{"formula": "GaIn3S3Se3", "sg": "R3", "case": "neutral Ga-site vacancy (V_Ga), 40-atom simulation cell", "xc": "HSE06", "remark": "doubtful: a missing or small moment may come from starting with too little spin, or none", "computed maximum gap around the Fermi energy [eV]": 0.571, "computed HOMO-LUMO gap [eV]": 0.000}
{"formula": "CoLaSrH6", "sg": "F-43m", "case": "neutral La self-interstitial (La_i), 36-atom simulation cell", "xc": "r²SCAN", "near-Fermi-level density of states (DOS, window half-width ≈ 0.4 eV) [states/eV per atom]": 0.110, "DOS spin polarization near EF [%]": 36.71, "maximum site-projected spin moment [μB]": 1.518}
{"formula": "Cd2Si2As3P", "sg": "C2", "xc": "PBEsol", "remark": "doubtful", "mean clamped-ion dielectric constant": 12.97, "polarization-averaged long-wavelength refractive index": 3.601}
{"formula": "Sr2Ba5(11-20)", "sg": "R-3m", "case": "thickness t = 3.4 Å", "xc": "r²SCAN", "surface energy [J/m^2]": 0.38}
{"formula": "Cd3Mg3Se2Te4", "sg": "P3m1", "case": "substitutional In on the Cd site (In_Cd) (site 1 of 3), 1 in every 9 substituted", "xc": "PBEsol", "remark": "doubtful", "substitution energy E_sub [eV]": 0.98}
{"formula": "Mg4Sn3Ge3O16", "sg": "P3m1", "case": "neutral Mg vacancy (site 1 of 4), 26-atom cell, from the pure elements", "xc": "r²SCAN", "E_form [eV]": 9.72}
{"formula": "delafossite CuYO2", "sg": "R-3m", "case": "substitutional Cd on the Cu site (Cd_Cu), 1 in every 7 substituted", "xc": "r2SCAN+rVV10", "net magnetic moment of the simulation cell (spin only) [μB]": 0.982, "maximum site-projected spin moment [μB]": 0.119}
{"formula": "Ti2Ir2Co2ZnGa", "sg": "P-4m2", "case": "Hf substituting for Ti (site 2 of 2), 1 in 8", "xc": "PBEsol", "near-Fermi-level density of states (DOS, window half-width ≈ 0.4 eV) [states/eV per atom]": 0.465, "DOS spin polarization near EF [%]": 36.78, "net magnetic moment of the simulation cell (spin only) [μB]": 4.105, "maximum site-projected spin moment [μB]": 0.575}
{"formula": "Ga2Rh5Ge", "sg": "Pbam", "case": "neutral Ge-on-Ga antisite defect (Ge_Ga), 32-atom simulation cell", "xc": "r²SCAN", "mean radial shift ⟨Δr⟩ of the defect's first neighbours (negative if inward) [angstrom]": -0.013, "largest host-atom relaxation distance [angstrom]": 0.052}
{"formula": "Sr2Cs2PAs", "sg": "P4mm", "case": "neutral Cs-site vacancy (V_Cs) (next to 1 P), 24-atom simulation cell", "xc": "r2SCAN+rVV10", "computed maximum gap around the Fermi energy [eV]": 1.435, "computed HOMO-LUMO gap [eV]": 0.000}
{"formula": "VTi3C2N2(010)", "sg": "Cm", "case": "thickness t = 4.5 Å", "xc": "r²SCAN", "near-Fermi-level density of states (DOS, window half-width ≈ 0.2 eV) [states/eV per atom]": 0.405}
{"formula": "V2WNb3C6", "sg": "Pm", "case": "neutral Nb-site vacancy (v_Nb) (site 1 of 3), 24-atom simulation cell", "xc": "r2SCAN+SOC", "near-Fermi-level density of states (DOS, window half-width ≈ 0.4 eV) [states/eV per atom]": 0.391}
{"formula": "Y2Mg6Ca", "sg": "P6/mmm", "xc": "r²SCAN", "a [angstrom]": 9.043, "c [angstrom]": 3.465, "mass density [g/cm3]": 2.461, "mean distance to the closest neighbouring atom [angstrom]": 3.119, "min. internuclear distance [angstrom]": 2.947}
{"formula": "Cd2ZnPbSSe3", "sg": "Pm", "xc": "HSE06", "mean atomic volume [A^3/atom]": 28.3}
{"formula": "Ag3Ge", "sg": "P63/mmc", "xc": "PBEsol", "a [angstrom]": 5.776, "c [angstrom]": 4.644, "mass density [g/cm3]": 9.808, "mean distance to the closest neighbouring atom [angstrom]": 2.857, "average bond length from Ag to its 12 closest atoms [angstrom]": 2.874}
{"formula": "orthorhombic BiF3(100)", "case": "thickness t = 9.8 Å", "xc": "AM05", "EA [eV]": 2.81}
{"formula": "TlO3Cl(11-20)", "sg": "R3m", "case": "thickness t = 6.0 Å", "xc": "HSEsol", "VBM depth below vacuum [eV]": 7.64}
{"formula": "Pd2Si", "sg": "P31m", "case": "substitutional Sn on the Pd site (Sn_Pd) (4-fold site), 1 in every 18 substituted", "xc": "r²SCAN", "a [angstrom]": 6.637, "c [angstrom]": 3.416, "mean dopant–neighbour distance over the 4 closest atoms [angstrom]": 2.711, "relative change in mean atomic volume [%]": 2.649}
{"formula": "Al2Cu4TiSc", "sg": "P4/mmm", "case": "neutral Sc-on-Cu antisite defect (Sc_Cu), 32-atom simulation cell", "xc": "HSE06", "near-Fermi-level density of states (DOS, window half-width ≈ 0.4 eV) [states/eV per atom]": 0.318}
{"formula": "TlAgS", "sg": "Pnma", "xc": "HSE06", "computed smallest valence-to-conduction band gap at the same k-point [eV]": 1.031}
{"formula": "TaTi3N", "sg": "Pm-3m", "case": "neutral N-site vacancy (V_N), 40-atom simulation cell", "xc": "r2SCAN+D3(BJ)", "near-Fermi-level density of states (DOS, window half-width ≈ 0.4 eV) [states/eV per atom]": 0.658}
{"formula": "V2Y2O7", "sg": "C2/m", "case": "substitutional N on the O site (N_O) (site 3 of 3), 1 in every 21 substituted", "xc": "HSE06", "remark": "doubtful: it includes the strain energy of another functional's geometry", "substitution energy E_sub [eV]": 2.31}
{"formula": "KBiO3", "sg": "Pn-3", "case": "neutral K vacancy (3-fold site), 60-atom cell", "xc": "r²SCAN", "mean radial shift ⟨Δr⟩ of the defect's first neighbours (negative if inward) [angstrom]": 0.016, "largest host-atom relaxation distance [angstrom]": 0.988}
{"formula": "PtSiS", "sg": "Pca21", "xc": "WC", "remark": "doubtful: it includes the strain energy of another functional's geometry", "E_f [eV atom⁻¹]": -0.80}
{"formula": "VHf6As2(10-10)", "sg": "P-62m", "case": "thickness t = 6.4 Å", "xc": "PBEsol", "computed bandgap energy [eV]": 0.00}
{"formula": "InAg2Y", "case": "(110)-oriented film, thickness ≈ 10 Å, Cd substituted for the outermost Ag", "xc": "PBEsol", "work function Φ [eV]": 4.10}
{"formula": "Pt2Sn2S7Te", "sg": "Cm", "case": "neutral Sn-on-Pt antisite defect (Sn_Pt), pure-element reservoirs, 24-atom supercell", "xc": "LDA", "remark": "doubtful: it includes the strain energy of another functional's geometry", "E_form [eV]": 0.01}
{"formula": "TiTaNbIr", "sg": "F-43m", "xc": "PBEsol", "lowest Γ-point phonon frequency excluding acoustic modes (imaginary reported as negative) [cm^-1]": 157.2}
{"formula": "scheelite-type MoEuO4(001)", "case": "thickness t = 8.6 Å", "xc": "HSE06", "maximum site-projected spin moment [μB]": 6.776}
{"formula": "AuLaS2", "sg": "C2/m", "xc": "r2SCAN+D3(BJ)", "computed maximum gap around the Fermi energy [eV]": 1.694, "computed HOMO-LUMO gap [eV]": 1.694}
{"formula": "PdVTe4", "sg": "Cm", "case": "2D form, 1L", "xc": "MS0", "remark": "doubtful: it includes the strain energy of another functional's geometry", "E_f [eV atom⁻¹]": -0.34}
{"formula": "Pd4PtTa2(100)", "sg": "C2/m", "case": "thickness t = 13.3 Å", "xc": "r²SCAN", "mean distance to the closest neighbouring atom [angstrom]": 2.678, "slab thickness between the outermost nuclei [angstrom]": 12.50, "min. internuclear distance [angstrom]": 2.598}